1. AuCuGa2O4 in P-6m2: DD-PBE0 calculated band gap 1.42 eV
2. cubic Ta2Ca2O7 in Fd-3m, cubic, uniaxial strain ε = -4.5% along [111]: vdW-DF-cx calculated band gap 2.13 eV
3. Ru4PtAl5 in P4/mmm: r2SCAN lowest optical phonon at the zone centre (negative if imaginary) 69.73 cm⁻¹
4. cubic CrMo3 in Pm-3n, cubic: LAK density of states within about 0.2 eV of the Fermi level 0.516 states/eV per atom
5. tetragonal Cu2ZrCa in P4/mmm, tetragonal: r²SCAN+rVV10 (remark: doubtful: it includes the strain energy of another functional's geometry) formation energy -0.06 eV/atom
6. tetragonal Ni4ZrTi2Sb4 in I-42m, tetragonal, +4.5% shear deformation between [100] and [001]: r2SCAN lowest optical phonon at the zone centre (negative if imaginary) 103.2 cm⁻¹
7. cubic PtNiTa6 in Pm-3, cubic: MS1 formation energy -0.28 eV/atom
8. rhombohedral Zn4CdSeTe4 in R3m, rhombohedral: Stillinger-Weber (force field) bulk modulus 54 GPa
9. ZrIr2Zn in P4/mmm, -1.5% biaxial strain in the (110) plane: LDA density of states within about 0.2 eV of the Fermi level 0.209 states/eV per atom, mean Fermi velocity 5.764 10⁵ m/s, energy relative to the unstrained cell 10.17 meV/atom, mean in-plane stress, positive in tension -6.904 GPa
10. tetragonal MgZr2ScN in P4/mmm, tetragonal, (001) plane strained biaxially by +2.4%, remaining dimensions unchanged: rSCAN calculated band gap 0.00 eV
11. monoclinic Zn2LiNaCs2O4 in Cm, monoclinic: AM05 electron effective mass 0.31 m_e
12. triclinic SnC2N2S2 in P-1, triclinic: rev-vdW-DF2 (remark: doubtful: it includes the strain energy of another functional's geometry) formation energy 0.06 eV/atom